DFT results

compound & symmetry & system & theory & remark & result \\
\hline
HfZr3S6Se2 & P1 & - & HSE06+D3(BJ) & - & computed widest gap near the Fermi level 1.189 eV; computed gap between filled and empty levels 1.189 eV \\
Nb2VAu2 & I4/mmm & (001) surface, 7.6 Å film & DFT (r2SCAN) & - & work function 4.77 eV \\
Sr2MnZnO2S2 & Cm, monoclinic & Ga substitutional on Zn (Ga_Zn), 1/4 substitution & r2SCAN+rVV10 & doubtful & computed widest gap near the Fermi level 1.125 eV \\
WMn2Ga & Fm-3m & - & r2SCAN-L & - & computed band gap 0.00 eV \\
SrSnS2 & P21/m, monoclinic & - & DFT-PBEsol & - & volume 25.6 Å³ per atom \\
CaFeTeO6 & P312 & neutral O interstitial, 27-atom cell & LAK & - & net spin moment of the cell 8 μB; largest spin moment on one atom 1.995 μB \\
MgMnSi & P4/nmm, tetragonal & (100) surface plane, film 5.7 angstroms in thickness & DFT (r2SCAN) & - & density of states within about 0.2 eV of the Fermi level 0.400 states/eV per atom; spin polarisation near the Fermi level 3.03 %; largest spin moment on one atom 3.672 μB \\
Rh2AgZn3 & Cmmm & - & PET-MAD-S 1.6 (machine-learned potential) & - & shear modulus (Hill average) 60.47 GPa; Young's modulus (Hill average) 160.0 GPa; Poisson's ratio (Hill average) 0.323; longitudinal speed of sound in a polycrystal 4.764 km/s; transverse speed of sound in a polycrystal 2.436 km/s; elastic Debye temperature 338.4 K \\
HgBr2 & P-3m1, trigonal & atomically thin sheet, layer count 1 & r2SCAN+D3(BJ) & - & ionization energy 7.27 eV \\
BaSi & Pnma & - & r2SCAN-L & - & density of states within about 0.4 eV of the Fermi level 0.404 states/eV per atom \\
Zr3TaS8 & R-3m, rhombohedral & neutral native S interstitial (S_i), calculated in a cell of 24 atoms & rVV10 & - & density of states within about 0.4 eV of the Fermi level 0.348 states/eV per atom \\
Ca5Mg4Y & P4/mmm, tetragonal & neutral Ca vacancy (V_Ca) (site 3 of 3), 40-atom cell, chemical potentials of the pure elements & DFT-PBEsol & - & formation energy 1.46 eV \\